First-principles data

Q: What does harmonic transition-state theory on r2SCAN+rVV10//rev-vdW-DF2 give for the reaction cyclo[CH(CH2CH3)CH2CH2CH2CH2]* → cyclo[C(CH2CH3)CH2CH2CH2CH2]* + H* on Rh(100) (remark: the same calculation in rev-vdW-DF2 missed its lab check on barriers)?
A: The 200 °C forward rate constant, log10(k/s⁻¹) is 7.8, the 300 °C forward rate constant, log10(k/s⁻¹) is 8.7, the 400 °C forward rate constant, log10(k/s⁻¹) is 9.3, the 300 °C reverse rate constant per site at unit coverages, log10(k/s⁻¹) is 6.9 and the reactive sticking coefficient at 300 °C (log10) is 0.0.

Task: estimate the r2SCAN+rVV10 result for Cl on Se's site in MgZnSe2 (P-4m2) (an ordered alloy).
Answer: Bader charge on Cl for defect charge state q = +1 -0.86 e

Task: estimate the LAK on r2SCAN geometries result for an O atom (bonded to 1 In, 1 Ga and 2 Zn; to 1 Ga and 2 Zn without the defect; 3.65 Å from the defect) at an O vacancy (charge +2; the missing O was bonded to 2 In and 2 Zn; nearest metals Zn at 1.8 Å, In at 2.3 Å, In at 2.3 Å, Zn at 2.8 Å and Ga at 3.3 Å) in amorphous indium gallium zinc oxide with an atomic ratio of In:Ga:Zn = 1:1:2 (remark: such values missed their lab check; a learned potential made the glass).
Answer: ¹⁷O quadrupolar coupling constant C_Q -1.43 MHz

Q: What does transition-state theory with Eckart tunneling on ωB97M-V//ωB97X-D3(BJ) give for the reaction BBr3(g) + Si2Cl6(g) → BBr2SiCl3(g) + SiBrCl3(g) (remark: not checked against measurements)?
A: The log₁₀ of the rate coefficient in cm³ molecule⁻¹ s⁻¹ at 100 °C in the high-pressure limit is -49.1, the log₁₀ of the rate coefficient in cm³ molecule⁻¹ s⁻¹ at 200 °C in the high-pressure limit is -42.1, the log₁₀ of the rate coefficient in cm³ molecule⁻¹ s⁻¹ at 300 °C in the high-pressure limit is -37.5 and the log₁₀ of the rate coefficient in cm³ molecule⁻¹ s⁻¹ at 400 °C in the high-pressure limit is -34.2.